Task: estimate the r2SCAN meta-GGA result for a pair made of H at an interstitial site and a B atom occupying a Be lattice site in wurtzite beryllia [No. 186] (charge -2, C1 symmetry, atom: the defect's H, with 1 B as neighbours).
Answer: single-atom spring constant k_max along the stiffest direction with all other atoms clamped 31.3 eV/Å², on-site force constant along the intermediate principal axis (all other atoms fixed) 6.00 eV/Å², on-site force constant along the softest direction (all other atoms fixed) 4.38 eV/Å² and harmonic zero-point energy difference (H minus D) 93 meV

Q: What does r2SCAN meta-GGA give for C at an interstitial site in β-gallia [No. 12] (charge +4, Cs symmetry, atom: the defect's C, with 3 O as neighbours) (remark: further local modes may be missing)?
A: The single-atom spring constant k_max along the stiffest direction with all other atoms clamped is 69.0 eV/Å², the on-site force constant along the intermediate principal axis (all other atoms fixed) is 61.7 eV/Å² and the on-site force constant along the softest direction (all other atoms fixed) is 25.6 eV/Å².

Q: What does r2SCAN meta-GGA give for a pair made of a B atom occupying a Si lattice site and an Al atom occupying a Si lattice site in alpha-quartz silicon dioxide (charge -1, C1 symmetry, atom: the defect's B, with 4 O as neighbours)?
A: The single-atom spring constant k_max along the stiffest direction with all other atoms clamped is 32.8 eV/Å², the on-site force constant along the intermediate principal axis (all other atoms fixed) is 25.6 eV/Å² and the on-site force constant along the softest direction (all other atoms fixed) is 17.6 eV/Å².

Task: estimate the r2SCAN meta-GGA result for a pair made of H at an interstitial site and a C atom occupying an O lattice site in cubic indium sesquioxide (charge +1, C1 symmetry, atom: the defect's C, with 1 H, 1 O and 2 In as neighbours).
Answer: single-atom spring constant k_max along the stiffest direction with all other atoms clamped 34.1 eV/Å², on-site force constant along the intermediate principal axis (all other atoms fixed) 20.1 eV/Å² and on-site force constant along the softest direction (all other atoms fixed) 17.5 eV/Å²

Task: estimate the r2SCAN meta-GGA result for a pair made of a substitutional Sb impurity and a substitutional B impurity in silicon (charge 0, C3v symmetry, atom: the defect's B, with 3 Si and 1 Sb as neighbours).
Answer: single-atom spring constant k_max along the stiffest direction with all other atoms clamped 13.8 eV/Å², on-site force constant along the intermediate principal axis (all other atoms fixed) 13.8 eV/Å² and on-site force constant along the softest direction (all other atoms fixed) 10.2 eV/Å²

Task: estimate the r2SCAN meta-GGA result for a pair made of a native O interstitial and a C atom occupying an Al lattice site in corundum (aluminium oxide) (charge -3, C1 symmetry, atom: the defect's C, with 2 O and 1 Al as neighbours).
Answer: single-atom spring constant k_max along the stiffest direction with all other atoms clamped 82.1 eV/Å², on-site force constant along the intermediate principal axis (all other atoms fixed) 70.8 eV/Å² and on-site force constant along the softest direction (all other atoms fixed) 13.6 eV/Å²

Task: estimate the r2SCAN meta-GGA result for H at an interstitial site in 3C-silicon carbide (3C polytype, charge -1, Td symmetry, atom: the defect's H, with 4 Si and 6 C as neighbours).
Answer: single-atom spring constant k_max along the stiffest direction with all other atoms clamped 7.41 eV/Å², on-site force constant along the intermediate principal axis (all other atoms fixed) 7.38 eV/Å², on-site force constant along the softest direction (all other atoms fixed) 7.34 eV/Å² and harmonic zero-point energy difference (H minus D) 76 meV

Task: estimate the r2SCAN meta-GGA result for a pair made of N at an interstitial site and N at an interstitial site in monoclinic hafnium dioxide (charge -2, at a 3-fold site of O, C1 symmetry, atom: the other of the defect's two N, with 1 N and 4 Hf as neighbours).
Answer: single-atom spring constant k_max along the stiffest direction with all other atoms clamped 68.6 eV/Å², on-site force constant along the intermediate principal axis (all other atoms fixed) 18.3 eV/Å² and on-site force constant along the softest direction (all other atoms fixed) 11.3 eV/Å²

Q: What does r2SCAN meta-GGA give for a pair made of a native O interstitial and an Al atom occupying a Zn lattice site in IGZO [No. 10] (Ga and Zn ordered in rows, charge +1, C1 symmetry, atom: the defect's O, with 1 O, 1 Ga and 1 Al as neighbours)?
A: The single-atom spring constant k_max along the stiffest direction with all other atoms clamped is 32.8 eV/Å², the on-site force constant along the intermediate principal axis (all other atoms fixed) is 23.8 eV/Å² and the on-site force constant along the softest direction (all other atoms fixed) is 3.59 eV/Å².

Task: estimate the r2SCAN meta-GGA result for Be on Al's site next to Mg on Al's site in wurtzite AlN [P63mc] (charge 0, C1 symmetry, atom: the defect's Be, with 3 N as neighbours).
Answer: single-atom spring constant k_max along the stiffest direction with all other atoms clamped 13.8 eV/Å², on-site force constant along the intermediate principal axis (all other atoms fixed) 11.6 eV/Å² and on-site force constant along the softest direction (all other atoms fixed) 6.04 eV/Å²

Q: What does r2SCAN meta-GGA give for a pair made of H at an interstitial site and a P atom occupying a N lattice site in gallium(III) nitride (charge +1, Cs symmetry, atom: the defect's H, with 1 N and 1 Ga as neighbours) (remark: the structure may be metastable in r2SCAN)?
A: The single-atom spring constant k_max along the stiffest direction with all other atoms clamped is 37.9 eV/Å², the on-site force constant along the intermediate principal axis (all other atoms fixed) is 4.26 eV/Å², the on-site force constant along the softest direction (all other atoms fixed) is 1.42 eV/Å² and the harmonic zero-point energy difference (H minus D) is 86 meV.

Q: What does r2SCAN meta-GGA give for N at an interstitial site in monoclinic zirconium oxide (charge -1, at a 3-fold site of O, C1 symmetry, atom: the defect's N, with 1 O and 3 Zr as neighbours) (remark: the structure may be metastable in r2SCAN)?
A: The single-atom spring constant k_max along the stiffest direction with all other atoms clamped is 24.9 eV/Å², the on-site force constant along the intermediate principal axis (all other atoms fixed) is 20.0 eV/Å² and the on-site force constant along the softest direction (all other atoms fixed) is 11.9 eV/Å².

Task: estimate the r2SCAN meta-GGA result for a pair made of a B vacancy and a Si atom occupying a B lattice site in zinc-blende boron nitride (charge -1, Cs symmetry, atom: the defect's Si, with 4 N as neighbours) (remark: a nearby empty level may soften the modes too much).
Answer: single-atom spring constant k_max along the stiffest direction with all other atoms clamped 60.4 eV/Å², on-site force constant along the intermediate principal axis (all other atoms fixed) 47.0 eV/Å² and on-site force constant along the softest direction (all other atoms fixed) 36.6 eV/Å²

Q: What does r2SCAN meta-GGA give for a pair made of H at an interstitial site and an Al atom occupying a Ti lattice site in anatase titania (charge 0, C1 symmetry, atom: the defect's Al, with 6 O and 1 H as neighbours)?
A: The single-atom spring constant k_max along the stiffest direction with all other atoms clamped is 19.1 eV/Å², the on-site force constant along the intermediate principal axis (all other atoms fixed) is 17.6 eV/Å² and the on-site force constant along the softest direction (all other atoms fixed) is 15.8 eV/Å².

Task: estimate the r2SCAN meta-GGA result for S on O's site next to Sn on Zn's site in wurtzite ZnO [P63mc] (charge +2, C3v symmetry, atom: the defect's S, with 3 Zn and 1 Sn as neighbours) (remark: further local modes may be missing).
Answer: single-atom spring constant k_max along the stiffest direction with all other atoms clamped 13.8 eV/Å², on-site force constant along the intermediate principal axis (all other atoms fixed) 11.3 eV/Å² and on-site force constant along the softest direction (all other atoms fixed) 11.3 eV/Å²

Task: estimate the r2SCAN meta-GGA result for a pair made of H at an interstitial site and H at an interstitial site in magnesia (charge 0, C3v symmetry, atom: the other of the defect's two H, with 1 H and 3 Mg as neighbours) (remark: the structure may be metastable in r2SCAN; the structure changed as it relaxed).
Answer: single-atom spring constant k_max along the stiffest direction with all other atoms clamped 16.9 eV/Å², on-site force constant along the intermediate principal axis (all other atoms fixed) 8.51 eV/Å², on-site force constant along the softest direction (all other atoms fixed) 8.46 eV/Å² and harmonic zero-point energy difference (H minus D) 84 meV

Q: What does r2SCAN meta-GGA give for Si on Hf's site next to interstitial O in HfZrO4 [Pc] (polar orthorhombic phase, Hf and Zr in alternate (001) planes, charge 0, C1 symmetry, atom: the defect's Si, with 6 O as neighbours) (remark: the structure may be metastable in r2SCAN)?
A: The single-atom spring constant k_max along the stiffest direction with all other atoms clamped is 35.4 eV/Å², the on-site force constant along the intermediate principal axis (all other atoms fixed) is 22.2 eV/Å² and the on-site force constant along the softest direction (all other atoms fixed) is 15.9 eV/Å².

Q: What does r2SCAN meta-GGA give for a B atom occupying a Ga lattice site in gallium(III) arsenide (charge 0, Td symmetry, atom: the defect's B, with 4 As as neighbours)?
A: The single-atom spring constant k_max along the stiffest direction with all other atoms clamped is 9.21 eV/Å², the on-site force constant along the intermediate principal axis (all other atoms fixed) is 9.20 eV/Å² and the on-site force constant along the softest direction (all other atoms fixed) is 9.19 eV/Å².

Task: estimate the r2SCAN meta-GGA result for Hf on Si's site next to Mg on Si's site in β-Si3N4 [P63/m] (charge 0, C1 symmetry, atom: the defect's Mg, with 4 N as neighbours).
Answer: single-atom spring constant k_max along the stiffest direction with all other atoms clamped 24.3 eV/Å², on-site force constant along the intermediate principal axis (all other atoms fixed) 18.7 eV/Å² and on-site force constant along the softest direction (all other atoms fixed) 10.6 eV/Å²

Task: estimate the r2SCAN meta-GGA result for a pair made of a Hf vacancy and a P atom occupying a Si lattice site in zircon-type hafnium orthosilicate (charge -1, C1 symmetry, atom: the defect's O, with 1 O and 1 Si as neighbours) (remark: further local modes may be missing).
Answer: single-atom spring constant k_max along the stiffest direction with all other atoms clamped 31.1 eV/Å², on-site force constant along the intermediate principal axis (all other atoms fixed) 17.1 eV/Å² and on-site force constant along the softest direction (all other atoms fixed) 5.51 eV/Å²

Q: What does r2SCAN meta-GGA give for a pair made of H at an interstitial site and a substitutional In impurity in germanium (at the measured lattice, charge 0, Cs symmetry, atom: the defect's H, with 1 Ge and 1 In as neighbours) (remark: the cell may be too small)?
A: The single-atom spring constant k_max along the stiffest direction with all other atoms clamped is 15.8 eV/Å², the on-site force constant along the intermediate principal axis (all other atoms fixed) is 1.68 eV/Å², the on-site force constant along the softest direction (all other atoms fixed) is 0.38 eV/Å² and the harmonic zero-point energy difference (H minus D) is 55 meV.

Q: What does r2SCAN meta-GGA give for a vacancy of Se next to interstitial H in zinc-blende ZnSe [F-43m] (charge +1, C2v symmetry, atom: the defect's H, with 2 Zn as neighbours)?
A: The single-atom spring constant k_max along the stiffest direction with all other atoms clamped is 4.89 eV/Å², the on-site force constant along the intermediate principal axis (all other atoms fixed) is 2.17 eV/Å², the on-site force constant along the softest direction (all other atoms fixed) is 1.42 eV/Å² and the harmonic zero-point energy difference (H minus D) is 46 meV.